Simulation summary

- SiO₂(101) (α-cristobalite, 4.9 single silanols/nm²), band of the rock of NH2 bonded to Hf and N (mixed with the twist of NH2 bonded to Hf and N; one mode per cell) at the reacting site after the step O-HfCl3* + N2H4 → O-HfCl2(NHNH2)* + HCl (earlier: HfCl4 binds at O-H and loses Cl as HCl), supercell cross-section 1.6 nm²: DFT (PBEsol) (remark: not checked against measurements; another conformer than in r2SCAN+rVV10; the product may have lower forms; rough, from few k-points) infrared intensity (per cell, summed over both in-plane directions) 99 km/mol
- hydroxylated monoclinic HfO₂(1̄11) surface (2.3 terminal OH/nm², 2.3 bridging OH/nm²), surface O atom (bonded to Hf, and to Ga of the adsorbate; accepting an H bond from O; level with the adsorbate-free surface's top heavy atom) beside the adsorbed product of the step O-H* + Ga(NMe2)3 → O-Ga(NMe2)2* + HNMe2, adsorbate coverage of 0.76 per nm²: HSE06 ΔSCF on r²SCAN+rVV10 geometries (remark: its lab check passed, but had no case like this; the product may have lower forms) core-level O 1s binding energy (from the vacuum level of the adsorbate-free surface, calibrated to one measured line) 534.68 eV, core-level O 1s binding-energy shift (relative to the substrate's own line) -0.52 eV
- Si [Fd3̄m], hafnium interstitial at the Lomer edge dislocation, Burgers vector 1/2⟨110⟩, line along ⟨110⟩, glide plane (001), core structure: 5/7 ring, one defect per 15.4 Å of line: HSE06 on r²SCAN geometries (remark: the same calculation in r2SCAN missed its lab check; may be much too strong, as the cell's other dislocations add to the shear; the crystal between the cell's cores is strongly sheared) binding energy to the dislocation (positive if they attract, Fermi level at mid-gap, charge 0 at the core and +1 in the bulk) 1.64 eV, binding energy to the dislocation (positive if they attract, charge +1) 1.40 eV, binding energy to the dislocation (positive if they attract, charge 0) 2.02 eV
- amorphous InZnO_x (In/Zn = 1/2), O atom (bonded to 1 In and 3 Zn at 1.96 to 2.09 Å), non-defective cell, melt-quench realization 7: LAK on r²SCAN geometries (remark: such values missed their lab check; a learned potential made the glass) quadrupole coupling C_Q of ¹⁷O -1.47 MHz
- zinc-blende SiGe, Ga incorporated on the Si sublattice complexed with the Ge vacancy, alloy with ordered site occupancy, spin-only moment 0 μ_B at charge state +1, 1 μ_B at charge state 0: DFT (r2SCAN) (remark: the same atoms are lower as another defect; one charge would lose its carrier to a band; such values missed their lab check) relaxation energy (charge +1, from the geometry of charge 0) 0.07 eV, Huang Rhys factor (charge +1, from the geometry of charge 0) 6.5, effective phonon energy (charge +1, along the +1/0 configuration coordinate) 10 meV, relaxation energy (charge 0, from the geometry of charge +1) 0.06 eV, Huang Rhys factor (charge 0, from the geometry of charge +1) 6.5, effective phonon energy (charge 0, along the +1/0 configuration coordinate) 9 meV
- the reaction SiCl3* → SiCl2* + Cl* on Ru/Si-terminated CsCl-type RuSi(110) precovered with 14.4 Si per nm², 0.97 nm² cell: r²SCAN+rVV10//rev-vdW-DF2 (remark: the same calculation in rev-vdW-DF2 missed its lab check on clean surfaces' barriers; the surface itself rearranges) reverse activation barrier from the separately adsorbed products 0.70 eV
- amorphous In-Ga-Zn-O (In:Ga:Zn = 10:1:1), In atom (bonded to 6 O at 2.09 to 2.31 Å) (the lower in coupling of 2 such), non-defective cell, melt-quench realization 5: LAK on r²SCAN geometries (remark: such values missed their lab check, which had only other elements; a learned potential made the glass) quadrupole coupling C_Q of ¹¹⁵In -170 MHz
- reaction Ti(CH3CH(CH3)O)4* + H* → Ti(CH3CH(CH3)O)3* + CH3CH(CH3)OH* on Si-terminated C54-TiSi2(111): rev-vdW-DF2 (remark: this method puts whole depositions too far uphill) reaction energy (each species adsorbed separately) 0.78 eV
- amorphous In-Ga-Zn oxide (In:Ga:Zn = 2:1:3), O atom (neighbours Zn at 2.01 Å (which has 4 O), In at 2.19 Å (6 O), In at 2.21 Å (6 O), In at 2.23 Å (6 O)), defect-free, quenched sample 1, 1 eV broadening, energy scale calibrated to ZnO's measured peak: r²SCAN with a full core hole (remark: not checked against measurements; a learned potential made the glass) peak cross-section of the O K-edge absorption (1st of 3 peaks) 1.06 Mb, peak cross-section of the O K-edge absorption (2nd of 3 peaks) 0.93 Mb, peak cross-section of the O K-edge absorption (3rd of 3 peaks) 0.77 Mb
- amorphous InGaO_x (In/Ga = 2/1), In atom (bonded to 5 O; 2.83 Å from the defect) at interstitial H (charge -1; as a hydroxyl; nearest metals In at 2.6 Å, In at 2.6 Å, In at 2.8 Å, In at 2.9 Å and In at 3.3 Å): LAK on r²SCAN geometries (remark: such values missed their lab check, which had only other elements; a learned potential made the glass; metals trap two of the electrons, and in HSE06 such forms are almost never as stable as charge +1) quadrupole coupling C_Q of ¹¹⁵In 152 MHz
- 1T-HfS₂, B incorporated on the S sublattice: hybrid DFT (HSE06) distance from the B atom to its nearest neighbour, Hf (charge -2) 2.23 Å, displacement of the B atom from the lattice site (charge -2) 0.26 Å
- wurtzite AlN [P63mc], Ti on Al's site next to Zr on Al's site, charge 0, spin 1, about Cs symmetry, nucleus: Al with 4 N at 1.88 to 1.91 Å, 3.02 Å from the atom with the most spin, mean of 2 alike: hybrid DFT (HSE06) (remark: the ground state is unsure; the isotropic part lacks core polarization) principal ²⁷Al hyperfine value (smallest in size) 4.62 MHz, principal ²⁷Al hyperfine value (middle in size) 4.69 MHz, principal ²⁷Al hyperfine value (largest in size) 6.23 MHz